Calculated properties

According to HSE06 ΔSCF on r²SCAN+rVV10 geometries, a surface Ga atom (bonded to 3 N, and to Cl of the adsorbate; 1.6 Å below the adsorbate-free surface's top heavy atom) beside reacted HfCl4 (turned into Cl4FHf (with F from the slab, on F and Ga)) on GaN(10-10), with one F on each top Ga and one H on each top N (coverage 1.01 per nm²) (remark: its lab check passed, but had no case like this; other products may be lower) has a Ga 2p3/2 CLS relative to the substrate component of 0.47 eV.